Compound; Space group; System; Method; Result
CaAu2Ge2; I4/mmm; (103) surface, ending in Au over Ge; r2SCAN; Δz of surface Au (positive away from the slab center) -0.45 Å
hexagonal Pt5Ba(10-10) slab; P6/mmm; a half layer of BaPt termination above Pt; r2SCAN; "Δz of surface Pt (positive away from the slab center) -0.22 Å; Δz of surface Ba (positive away from the slab center) -0.20 Å"
Na4Ga3Ge3O12Br; P-43n; (110) surface, ending in half a plane of Na2O2Br over GaGe; r2SCAN; "Δz of surface O (positive away from the slab center) -0.68 Å; Δz of surface Br (positive away from the slab center) -0.07 Å"
MgZr3PdPt2Al2; Amm2; (010) surface, ending in half a plane of MgZrPd over Al; r2SCAN; "Δz of surface Mg (positive away from the slab center) -0.01 Å; Δz of surface Pd (positive away from the slab center) -0.26 Å; Δz of surface Zr (positive away from the slab center) -0.34 Å"
tetragonal CoF2(110) slab; P4_2/mnm; F termination above Co2F2; r2SCAN+U; Δz of surface F (positive away from the slab center) -0.04 Å
rhombohedral SnCu4P10(11-20) slab; R3m; a half layer of Cu2P6 termination above Cu2SnP4; r2SCAN; "Δz of surface P (positive away from the slab center) 0.05 Å; Δz of surface Cu (positive away from the slab center) -0.82 Å"
rhombohedral AlGa2Rh4Y(0001) slab; R-3m; a half layer of Y termination above Rh; r2SCAN; Δz of surface Y (positive away from the slab center) -0.16 Å
BaAgScTe3; P21/m; (001) surface, ending in Te over Te and Sc; r2SCAN+rVV10; Δz of surface Te (positive away from the slab center) 0.04 Å
orthorhombic KN3H8(100) slab; C222_1; 2 H termination above 2 H, N, 2 H, 2 N, 2 H and 2 K; r2SCAN+rVV10; Δz of surface H (positive away from the slab center) -0.06 Å
tetragonal IrTi2(110) slab; I4/mmm; IrTi2 termination above IrTi2; r2SCAN; "Δz of surface Ti (positive away from the slab center) 0.02 Å; Δz of surface Ir (positive away from the slab center) -0.12 Å"
orthorhombic CrCe2N3(101) slab; Immm; Ce termination above N; r2SCAN; Δz of surface Ce (positive away from the slab center) -0.14 Å
monoclinic Ru2Y5O12(11-2) slab; C2/m; O termination above RuO4; r2SCAN; Δz of surface O (positive away from the slab center) -0.02 Å
cubic SnCu3(111) slab; Pm-3m; SnCu3 termination above SnCu3; r2SCAN; "Δz of surface Cu (positive away from the slab center) -0.10 Å; Δz of surface Sn (positive away from the slab center) 0.30 Å"
rhombohedral Sr2CaP2O8(0001) slab; R-3m; Sr termination above 3 O; r2SCAN; Δz of surface Sr (positive away from the slab center) -0.17 Å
tetragonal CdHgSe2(101) slab; I-42d; a half layer of Se termination above Hg, Se and Cd; r2SCAN+rVV10; Δz of surface Se (positive away from the slab center) -0.11 Å
rhombohedral BaCo2P2O8(01-15) slab; R-3; O termination above O; r2SCAN+U; Δz of surface O (positive away from the slab center) 0.07 Å
monoclinic OsPr2NaO6(010) slab; P2_1/c; O termination above O and Pr; r2SCAN; Δz of surface O (positive away from the slab center) -0.26 Å
trigonal AlScTeO6(10-12) slab; P-31c; 2 O termination above 2 O and AlTe; r2SCAN; Δz of surface O (positive away from the slab center) -0.01 Å
Pt3Ge; C2/m; (11-1) surface, ending in Pt over PtGe; r2SCAN; Δz of surface Pt (positive away from the slab center) -0.23 Å
tetragonal InPd2Dy2(201) slab; P4/mbm; Pd termination above Dy; r2SCAN; Δz of surface Pd (positive away from the slab center) -0.19 Å
monoclinic ZrHfO4(11-1) slab; P2_1/c; O termination above HfZrO2; r2SCAN; Δz of surface O (positive away from the slab center) 0.00 Å
hexagonal Zn5Sr(10-11) slab; P6/mmm; a half layer of Zn termination above Zn and SrZn2; r2SCAN; Δz of surface Zn (positive away from the slab center) -0.21 Å
CaRh2P2; I4/mmm; (103) surface, ending in Rh over P; r2SCAN; Δz of surface Rh (positive away from the slab center) -0.34 Å
monoclinic Ag3SbTe4(021) slab; C2/m; Te termination above Ag3SbTe2; r2SCAN+rVV10; Δz of surface Te (positive away from the slab center) -0.40 Å